formula  space group  system  functional  result  lab value
RhZnTi₄  P4/nmm  [110] axis strained uniaxially by +1.5%  PET-OMAD-S (machine-learned potential)  atomic volume 15.4 Å^3/atom  -
Ba₂GeO₄  P2₁/c  -  r²SCAN  calculated direct band gap 4.896 eV  -
AgLa₃N₃  P4/mmm  -  HSE06  lowest ω_opt(Γ) (< 0 if imaginary) 91.00 cm^-1  -
TaCsAs₂O₈  C2/m  -1% (010) biaxial strain  r²SCAN  atomic volume 17.6 Å^3/atom  -
Pb₂H₃Cl  P3̄m1  -  GGA-PBEsol  atomic volume 16.2 Å^3/atom  -
CuSrCl₄  I4/mcm  -  SevenNet-0 (machine-learned potential)  formation energy per atom -1.52 eV atom⁻¹  -
MoSnNa₂N₄  I4̄  -  r²SCAN-L  electron effective mass m* 0.52 mₑ  -
Ni3Sb  I4/mmm  -  PET-OMat-S (machine-learned potential)  lowest ω_opt(Γ) (< 0 if imaginary) 137.9 cm^-1  -
Co₂Si  P6̄2m  -  r²SCAN  crystallographic density Dx 7.557 g/cm^3; average distance from each atom to its closest neighbor 2.348 angstrom; lattice parameter along the a axis 6.489 angstrom; unit-cell edge length c 2.638 angstrom; average first-shell bond length around the Co site 2.473 angstrom  Co2Si (C37, Pnma): density 7.28 g/cm³
NiBaSe₂O₈  R3̄  -  MS0  formation energy per atom -1.41 eV atom⁻¹  -
NbHfS₂Te₂  P3m1  -  r²SCAN+rVV10  N(E) within ~0.2 eV of EF 0.580 states/eV per atom  -
NiIr₈  I4/mmm  biaxially strained by +2% in the (110) plane, cell otherwise fixed  LDA  N(E) within ~0.2 eV of EF 1.194 states/eV per atom  -
C6H8Te4  P1  at 4 GPa  MN12-SX  calculated direct band gap 1.208 eV  -
Ir₄La₂Mg₃Ca  C222  -  N12  N(E) within ~0.2 eV of EF 0.433 states/eV per atom  -
Au6CuAl2  C2/m  -  EAM (force field)  lowest ω_opt(Γ) (< 0 if imaginary) 32.24 cm^-1  -
GaInLa₂C₂O₂  P3m1  -  r²SCAN  directional harmonic mean hole mass ⟨1/mh*⟩⁻¹ 0.750 mₑ; G_Hill 60.95 GPa; Young's modulus E in the Hill approximation 157.4 GPa; C11 212.1 GPa; C12 87.16 GPa  -